Compound  Symmetry  System  Theory  Remark  Top optical phonon [cm⁻¹]
AlZn<sub>2</sub>Pd<sub>3</sub>  Cmmm, #65  on the lattice of Cu3Zn2Al  DFT (PBEsol)  without LO-TO splitting  353